When tetrakis(ethylmethylamido)hafnium adsorbed on a-HfO2 (6.7 OH/nm²) (A = 1.19 nm², P = 10 Pa) is calculated with transition-state theory on rev-vdW-DF2//r2SCAN+rVV10 (remark: not checked against measurements; crowded by its periodic images; includes a rearrangement of the surface; one patch of a glass that a learned potential made), the base-10 logarithm of the equilibrium fractional coverage of the intact adsorbate at 250 °C, without reactions is -3.0.
We ran transition-state theory on rev-vdW-DF2//r2SCAN+rVV10 on bis(1-dimethylamino-2-propoxo)nickel adsorbed on pristine Ru(0001) (A = 1.57 nm², P = 10 Pa) (remark: this method missed its lab check on desorption; the adsorbed molecule has a nearly broken bond) and found that its base-10 logarithm of the equilibrium fractional coverage of the intact adsorbate at 250 °C, without reactions is 0.0.
When tris(cyclopentadienyl)lanthanum adsorbed on a full inhibitor layer of (dimethylamino)trimethylsilane (bound by SiMe3(NMe2) + H* → SiC3H9* + C2H7N; 2.8 per nm²), less one molecule per cell, on amorphous SiO2 with 4.1 OH per nm² (1.45 nm² cell, gas at 10 Pa) is calculated with transition-state theory on ωB97M-V//r2SCAN+rVV10 (remark: not checked against measurements; one patch of a glass that a learned potential made; the slab has a lower form; with estimated vibrations), the base-10 logarithm of the equilibrium fractional coverage of the intact adsorbate at 250 °C, without reactions is -2.9.
When tricarbonyl(cycloheptatriene)molybdenum adsorbed on a full inhibitor layer of butylphosphonic acid (bound by BuPO3H2 → PC4H10O3* + ½ H2; 5.4 per nm²) on bare W(110) (1.48 nm² cell, gas at 10 Pa) is calculated with transition-state theory on rev-vdW-DF2//r2SCAN+rVV10 (remark: not checked against measurements; with estimated vibrations), the base-10 logarithm of the equilibrium fractional coverage of the intact adsorbate at 250 °C, without reactions is -9.6.
When Si(NCO)4 adsorbed on a full inhibitor layer of butanethiol (bound by BuSH → C4H9S* + ½ H2; 6.1 per nm²), less one molecule per cell, on pristine Cu(111) (A = 1.48 nm², P = 10 Pa) is calculated with transition-state theory on optB88-vdW//r2SCAN+rVV10 (remark: not checked against measurements; with estimated vibrations), the base-10 logarithm of the equilibrium fractional coverage of the intact adsorbate at 250 °C, without reactions is -5.5.
We ran transition-state theory on r2SCAN+rVV10 on (ethylcyclopentadienyl)(pyrrolyl)ruthenium adsorbed on a full inhibitor layer of acetylacetone (enol) (bound by Hacac → C5H7O2* + ½ H2; 3.4 per nm²), less one molecule per cell, on clean (100)-oriented TiN surface (A = 1.78 nm², P = 10 Pa) (remark: not checked against measurements; with estimated vibrations) and found that its base-10 logarithm of the equilibrium fractional coverage of the intact adsorbate at 250 °C, without reactions is -8.3.
When MoF6 adsorbed on a full inhibitor layer of acetylacetone (enol) (bound by Hacac → C5H7O2* + ½ H2; 3.3 per nm²) on bare Mo(110) (1.54 nm² cell, gas at 10 Pa) is calculated with transition-state theory on rev-vdW-DF2//r2SCAN+rVV10 (remark: not checked against measurements; each molecule is taken to wait as the bound ion; the adsorbed precursor is ionized, so this holds only at about one per cell; with estimated vibrations), the base-10 logarithm of the equilibrium fractional coverage of the intact adsorbate at 400 °C, without reactions is -1.9.
We ran transition-state theory on HSE06-D3(BJ)//r2SCAN+rVV10 on H2 adsorbed on β-Si3N4(0001) with 6.0 OH and 6.0 NH per nm², carrying the product of O-H* + Ru(dmpd)2 → O-Ru(dmpd)* + Hdmpd (A = 1.50 nm², P = 10 Pa) (remark: not checked against measurements; the precursor's own reaction is doubtful; the slab has a lower form) and found that its base-10 logarithm of the equilibrium fractional coverage of the intact adsorbate at 250 °C, without reactions is -8.7.